{"formula": "Sc2InGaO6", "sg": "R3", "xc": "DFT-PBE", "bulk modulus [GPa]": 169}
{"formula": "tetragonal TiNbSi4", "sg": "I4/mmm", "xc": "MACE-MPA-0 (machine-learned potential)", "bulk modulus [GPa]": 145}
{"formula": "monoclinic Cu2GaAlO4", "sg": "P2/m", "xc": "DFT-PBEsol", "bulk modulus [GPa]": 174}
{"formula": "tetragonal Na2TaNbO6", "sg": "P4/m", "xc": "MACE-MPA-0 (machine-learned potential)", "bulk modulus [GPa]": 132}